{"compound": "Cl2O2Pb2Zn", "space_group": "C2/m, #12", "method": "LDA+U", "hole mass (harmonic mean over directions) [m_e]": 1.143}
{"compound": "Li4N2Zn", "space_group": "R-3m, #166", "method": "PBEsol", "bulk modulus [GPa]": 69}
{"compound": "Sb4Se3", "space_group": "R-3m", "system": "at 1 GPa", "method": "optPBE-vdW", "remark": "without LO-TO splitting", "top optical phonon [cm-1]": 188}
{"compound": "LaYO3 (lanthanum yttrium oxide)", "space_group": "P-3m1, #164", "system": "under 2.5 GPa", "method": "PBEsol", "remark": "without LO-TO splitting", "top optical phonon [cm-1]": 552}